Simulation summary

r²SCAN+rVV10 predicts that the reaction B-O + HF → B-F + H-O of one molecule with one B-O bond in BPSG oxide with atomic ratios B/Si = 3/14 and P/Si = 2/14 (simulation cell Si28B6P4O75) (at one 1.35 Å bond picked as typical, with the attacked B bonded to 3 O, and the leaving O to 1 B and 1 Si at an angle of 142° to the bond, in the product) (remark: the glass is a bond-switching model) has a QTAIM charge of the attacked B center of 2.45 e, a q_Bader(leaving O) of -1.45 e, a net atomic charge of the molecule's F from Bader analysis of -0.85 e and a net Bader charge on the transferring H of 0.66 e.